Computed values

Calculations on neutral Mo_Nb in NbMo₅PtAg (space group Pmm2) (supercell size: 32 atoms) with DFT-r2SCAN yield a density of states within about 0.4 eV of the Fermi level of 0.943 states/eV per atom.
With DFT (LDA), we obtain for PtPd₈Zn₂(100) surface (space group C2/m) (t_film = 13.4 Å) a work function of 4.81 eV.
Calculations on RuZn₃(100) surface (space group I4/mmm) (t_film = 7.4 Å) with DFT-HSE06 yield a work function of 4.16 eV.
Calculations on neutral v_O (2-fold site) in K₂Hg₂SO₃Cl₄ (space group P2₁/m) (24-site supercell, all Δμ = 0 relative to the elemental phases) with rev-vdW-DF2 (remark: doubtful: it includes the strain energy of another functional's geometry) yield a formation energy of 2.41 eV.
Calculations on Mn_Te (3-fold site) in GeAs₂Te₄ (space group R3̄m) (1 of 16 replaced) with r2SCAN+rVV10 yield a lattice constant a of 4.081 Å, a lattice constant c of 38.94 Å, a mean distance from the doped site to its 3 nearest neighbours of 2.754 Å and a change in volume per atom of -3.950 %.
With GFN1-xTB (tight binding), we obtain for NbMoSe₄ (space group Cm) (remark: doubtful: it relaxed to a cell whose proportions differ from the given one's by over 8%) a computed band gap of 0.00 eV.
With DFT-HSE06, we obtain for C_Ge (site 1 of 3) in ordered Ge₀.₇₅Si₀.₂₅ (space group Pmma) (1 of 24 replaced) a substitution energy of 2.38 eV.
With r2SCAN+SOC, we obtain for Sb_As (8-fold site) in ordered TaAs₁.₅P₀.₅ (space group C2/m) (1 of 18 replaced) (remark: doubtful: it includes the strain energy of another functional's geometry) a substitution energy of 0.96 eV.
Calculations on Mg₃VRh₄(101̄0) surface (space group R3̄m) (t_film = 3.7 Å) with PET-OMat-S (machine-learned potential) yield a surface energy of 1.76 J/m2.
Calculations on neutral Ni_Cu in Ru₂Ni₃CuAl₆ (space group P4mm) (48-site supercell, all Δμ = 0 relative to the elemental phases) with AM05 (remark: doubtful: it includes the strain energy of another functional's geometry) yield a formation energy of -0.80 eV.
With DFT (LDA), we obtain for Ag_Au (next to 12 Au) in PdAu₇ (space group Fm3̄m) (with 3.57% silver) (remark: doubtful: the k-mesh, or the interpolation on it, may be too coarse) a density of states within about 0.4 eV of the Fermi level of 0.294 states/eV per atom.
With DFT-r2SCAN, we obtain for Ge_Ga (site 2 of 3) in Ag₃Ga₂AlSe₆ (space group I4̄) (1 of 4 replaced) a lattice constant a of 6.019 Å, a lattice constant c of 33.35 Å, a mean distance from the doped site to its 4 nearest neighbours of 2.540 Å and a change in volume per atom of 1.557 %.
Calculations on LaYCu₂Si₂ (space group P3̄m1) with r2SCAN+D3(BJ)-ATM yield a volume of 19.7 Å³/atom.
Calculations on Ni substituting for Rh in Mg2NbRh4In (space group P4/mmm) (1 in 16) with DFT-PBEsol yield a density of states within about 0.4 eV of the Fermi level of 0.398 states/eV per atom.
Calculations on ordered LaAl₀.₇₅Ga₀.₂₅O₃ (space group P1̄) with HISS yield a volume of 11.0 Å³/atom.
Calculations on Ga substituting for Mg (site 3 of 3) in Mg3Cd2Zn3S8 (space group Pm) (1 in 6) with DFT (LDA) (remark: doubtful: the moment doesn't fit the electron count, so bands are partly filled on this k-mesh) yield a net spin moment of the cell of 0.621 μB and a largest spin moment on one atom of 0.177 μB.